{"formula": "BNbO4", "sg": "I41/amd", "case": "neutral O vacancy, 36-atom cell, from the pure elements", "xc": "DFT-PBEsol", "remark": "doubtful: it includes the strain energy of another functional's geometry", "formation enthalpy [eV]": 5.28}
{"formula": "Ir1 La1 Si3(100) surface", "sg": "I4mm, no. 107", "case": "slab thickness = 8.5 Å", "xc": "DFT-PBEsol", "γ_surf [J/m²]": 1.44}
{"formula": "Cd2ZnSeTe2", "sg": "P3m1", "xc": "DFT-PBEsol", "lattice parameter a [angstrom]": 4.393, "c-axis lattice parameter [angstrom]": 10.80, "density [g/cm³]": 5.745, "average distance from each atom to its closest neighbor [angstrom]": 2.639, "min. internuclear distance [angstrom]": 2.625}
{"formula": "S1 Te1 W1", "sg": "R3m, no. 160", "xc": "PBE0@PBE", "calculated VBM–CBM gap [eV]": 1.49}
{"formula": "Sn2GeSiO8", "sg": "Pmmm", "xc": "DFT-PBE", "remark": "doubtful: it includes the strain energy of another functional's geometry", "formation energy per atom [eV per atom]": -1.73}
{"formula": "As1 In3 P2(112̄0) surface", "sg": "P3m1, no. 156", "case": "slab thickness = 10.5 Å", "xc": "DFT (LDA)", "EA [eV]": 4.34}
{"formula": "H1 Li1 O1", "sg": "P4/nmm, no. 129", "case": "2D form, thickness of 4 layers", "xc": "r2SCAN+D3(BJ)", "cleavage energy Ecl [J/m²]": 0.46}
{"formula": "In4Sb2AsP", "sg": "P-42m", "xc": "PBE+D3(BJ)", "average volume per atom [Å^3/atom]": 31.2}
{"formula": "Al2 Ni1(101̄0) surface", "sg": "P3̄m1, no. 164", "case": "slab thickness = 12.0 Å", "xc": "DFT (LDA)", "calculated VBM–CBM gap [eV]": 0.00}
{"formula": "3R-WS2", "sg": "R3m", "case": "sheet, 2 layers", "xc": "DFT-PBE", "remark": "doubtful", "EA [eV]": 3.73}
{"formula": "As1 In2 Sb1", "sg": "P4̄m2, no. 115", "xc": "r2SCAN+D4", "highest Gamma-point phonon wavenumber of the calculated cell [1/cm]": 199.2, "formation energy referenced to the F4̄3m phases of InSb and InAs [meV per atom]": 24.69}
{"formula": "alpha-NaAlO₂(112̄0) surface", "case": "slab thickness = 7.2 Å", "xc": "DFT-PBEsol", "γ_surf [J/m²]": 1.58}
{"formula": "Bi1 Ga1", "sg": "P4/nmm, no. 129", "xc": "DFT-PBE", "formation energy per atom [eV per atom]": 0.04}
{"formula": "S4 Se1 Te3 Zr4", "case": "2D form", "xc": "DFT-PBEsol", "average distance from each atom to its closest neighbor [angstrom]": 2.636, "thickness excluding van der Waals radii [angstrom]": 3.283, "lattice parameter a [angstrom]": 7.464, "average distance from Se to its 3 nearest neighbors [angstrom]": 2.682, "average distance from Te to its 3 nearest neighbors [angstrom]": 2.909}
{"formula": "Mo2 W1(001) surface", "sg": "Fmmm, no. 69", "case": "slab thickness = 20.0 Å", "xc": "DFT-PBEsol", "electron work function [eV]": 4.67}
{"formula": "TiFeO3", "sg": "R3c", "case": "Pb substituting for Ti, 1 in 8", "xc": "DFT-PBE", "remark": "doubtful", "total spin moment ms of the cell [μB]": 0.106, "largest local magnetic moment (spin contribution) [μB]": 3.624}